Computed values

zinc-blende CdTe, +1.6% uniaxial strain along [110] by PBEsol on HSE06 bands with spin–orbit coupling → mean mobility of electrons over crystal directions at 300 K 1301 cm2/V·s, electron mobility parallel to the applied stress at 300 K 1304 cm2/V·s, μn (⊥ stress, avg., 300 K) 1300 cm2/V·s, direction-averaged hole drift mobility at 300 K 120.4 cm2/V·s, hole mobility parallel to the applied stress at 300 K 85.10 cm2/V·s, average hole mobility perpendicular to the stress at 300 K 138.1 cm2/V·s; vs experiment: CdTe (F-43m): electron mobility 1050 cm²/(V s) (300 K, undoped); unstrained CdTe (F-43m): hole mobility 100 cm²/(V s) (maximum value)
CuTaW2 in P4mm by r2SCAN → Debye temperature (elastic) 340.8 K
tetragonal Pb₂TeS in #123 by PBE (remark: doubtful: the cell and its end members may not have kept one structure) → mixing enthalpy with respect to Fm-3m PbTe and Fm-3m PbS 83.52 meV atom⁻¹
cubic Ag₂PtCl₆ in #225, on the lattice of K2PtCl6 by SCAN → calculated energy band gap 2.03 eV